Simulation summary

Compound	Symmetry	System	Functional	Remark	Result
orthorhombic BaCaMnTe3	Pnma, #62	at a temperature of 300 K	r2SCAN+rVV10	-	median mean free path of heat-carrying phonons 13 nm; v_median of heat-carrying phonons 1.6 km s⁻¹; median lifetime of heat-carrying phonons 8.2 ps
rhombohedral K2Ge(IO3)6	R-3, #148	at a temperature of 600 K	r²SCAN	-	median mean free path of heat-carrying phonons 6.4 nm; v_median of heat-carrying phonons 2.0 km s⁻¹; median lifetime of heat-carrying phonons 3.0 ps
triclinic In2SiS3	P-1, #2	CB electrons	r2SCAN+SOC	-	600 K Seebeck coefficient when doped to 1e+18 carriers per cubic centimeter -631 μV/K; 600 K Seebeck coefficient when doped to 1e+19 carriers per cubic centimeter -434 μV/K; 600 K Seebeck coefficient when doped to 1e+20 carriers per cubic centimeter -244 μV/K; 600 K Seebeck coefficient when doped to 1e+21 carriers per cubic centimeter -90 μV/K
Ta2Mo2O11	R-3m	holes	HSE06+SOC	-	300 K Seebeck coefficient when doped to 1e+18 carriers per cubic centimeter 767 μV/K; 300 K Seebeck coefficient when doped to 1e+19 carriers per cubic centimeter 569 μV/K; 300 K Seebeck coefficient when doped to 1e+20 carriers per cubic centimeter 374 μV/K; 300 K Seebeck coefficient when doped to 1e+21 carriers per cubic centimeter 189 μV/K
monoclinic BiAlS3	P2_1/c, #14	-	r2SCAN+rVV10 and r2SCAN	-	mean LO phonon frequency ωLO 28 meV
monoclinic potassium hexabromotellurate	-	-	r2SCAN+rVV10 and r2SCAN	-	electron Fröhlich parameter αe 2.67; electron-polaron binding energy Eb 58 meV; electron-polaron mass m_pol 1.2 m_e; hole Fröhlich parameter αh 4.59; stabilisation energy of the hole polaron 102 meV; mean LO phonon frequency ωLO 21 meV
monoclinic Ca2Sb2S5	P2_1/c, #14	free holes	HSE06+SOC	-	600 K Seebeck coefficient when doped to 1e+18 carriers per cubic centimeter 563 μV/K; 600 K Seebeck coefficient when doped to 1e+19 carriers per cubic centimeter 365 μV/K; 600 K Seebeck coefficient when doped to 1e+20 carriers per cubic centimeter 175 μV/K; 600 K Seebeck coefficient when doped to 1e+21 carriers per cubic centimeter 61 μV/K
W3Te2Se2S2	P3m1	-	r2SCAN+rVV10	has imaginary modes; without LO-TO splitting	highest phonon wavenumber at q = 0 (without LO–TO splitting) 412 cm⁻¹
Bi3InSe6	R3m	-	r2SCAN+rVV10 and r2SCAN	-	peak center of the strongest Raman line 78 cm⁻¹; area percentage of the strongest Raman peak 25; Raman efficiency of the strongest peak 25000 ×10⁻⁹ per cm per sr; summed Raman efficiency ΣS_i (all peaks) 100000 ×10⁻⁹ per cm per sr; average ion-clamped dielectric constant 13.88
Cs2BiWO4(PO4)	Ibca	-	r²SCAN	-	mean vibrational wavenumber of the Cs sublattice 65 cm⁻¹; mean vibrational wavenumber of the Bi sublattice 95 cm⁻¹; mean vibrational wavenumber of the W sublattice 187 cm⁻¹; mean vibrational wavenumber of the P sublattice 621 cm⁻¹; mean vibrational wavenumber of the O sublattice 445 cm⁻¹
BaCaZnSe3	Cmcm	-	r2SCAN+rVV10	has imaginary modes	frequency of the most unstable phonon mode -16 cm⁻¹; highest phonon frequency ω_max 260 cm⁻¹; maximum longitudinal phonon frequency at the Gamma point 260 cm⁻¹
orthorhombic Ca3ZnO4	Pmn2_1, #31	CB electrons	r2SCAN+SOC	-	300 K Seebeck coefficient when doped to 1e+18 carriers per cubic centimeter -384 μV/K; 300 K Seebeck coefficient when doped to 1e+19 carriers per cubic centimeter -195 μV/K; 300 K Seebeck coefficient when doped to 1e+20 carriers per cubic centimeter -60 μV/K